Computed values

formula & space group & case & theory & result \\
\hline
SnPdHf & P63mc, hexagonal & neutral Sn-on-Hf antisite defect, 36-atom cell & PBEsol & density of states within about 0.4 eV of the Fermi level 0.338 states/eV per atom \\
MnFe3 & P63/mmc & (0001) surface, 5.8 Å film & TM & magnetic moment 3.09 μB per atom \\
AlIn5P4Sb2 & Pm, monoclinic & - & SG4 & volume 27.3 Å³ per atom \\
Zn3NiRh2 & P-3m1, trigonal & (10-10)-oriented surface, 3.6 Å film & BEEF-vdW & work function 4.79 eV \\
Ir7Cr & Fm-3m, cubic & Ir-site Pd (next to 12 Ir), 1 in 28 & HSE06 & density of states within about 0.4 eV of the Fermi level 0.605 states/eV per atom; spin polarisation near the Fermi level 17.79 %; largest spin moment on one atom 3.099 μB \\
ZrHf3S2Se6 & Pm, monoclinic & - & HISS & computed band gap 1.49 eV \\
Al3NP2 & P3m1 & neutral Al vacancy (site 6 of 6), 48-atom cell, from the pure elements & r2SCAN & formation energy 5.33 eV \\
IrScY & Pnma, orthorhombic & (001)-oriented surface, 17.1 Å film & vdW-DF-C09 & density of states within about 0.2 eV of the Fermi level 0.939 states/eV per atom \\
Sn4FeMn & I422, tetragonal & (100)-oriented surface, 6.5 Å film & r2SCAN & magnetic moment 0.76 μB per atom \\
Au3Pt & Pmm2, orthorhombic & neutral Au vacancy (site 1 of 3), 32-atom cell & r2SCAN & mean outward shift of the defect site's first shell of neighbours -0.056 Å; largest shift of a host atom 0.139 Å \\
Ti6CSb & R-3, rhombohedral & - & r²SCAN+SOC & density of states within about 0.4 eV of the Fermi level 0.723 states/eV per atom \\
Zr5Zn4Ga & P4/mmm & (110) surface, 6.5 Å film & HSE06 & work function 3.81 eV \\